DFT results

- a-InGaZnO4 (6.9 OH/nm²), surface Zn atom (bonded to 4 O; 2.6 Å below the adsorbate-free surface's top heavy atom) beside the adsorbed product of the step O-ZrCl3* + H2O → O-ZrCl2(OH)* + HCl (earlier: ZrCl4 binds at O-H and loses Cl as HCl), adsorbed at an areal density of 0.86/nm²: PBEsol ΔSCF on r²SCAN+rVV10 geometries (remark: its lab check passed, but had no case like this; one small patch, and a learned potential made the glass; the surface is metastable, as it has a lower form; its calibration, in a metal, may not carry over; the product may have lower forms) Zn 2p3/2 XPS binding energy referred to the vacuum level of the surface before adsorption and calibrated to a single measured peak 1025.77 eV
- hydroxylated (0001) slab of wurtzite ZnO (bridging OH: 5.6 nm⁻²), surface Zn atom (bonded to 3 O, and to Cl of the adsorbate; 1.4 Å below the adsorbate-free surface's top heavy atom) beside intact adsorbed MoO2Cl2, adsorbed at an areal density of 0.92/nm²: PBEsol ΔSCF on r²SCAN+rVV10 geometries (remark: its lab check passed, but had no case like this; the slab has an unscreened polarization field; partly dissociated, with a bond stretched by over 18%; the slab's own field lowers the top's lines by roughly 0.2 eV against the substrate's; its calibration, in a metal, may not carry over; a bond of the surface opens) Zn 2p3/2 XPS binding energy referred to the vacuum level of the surface before adsorption and calibrated to a single measured peak 1024.71 eV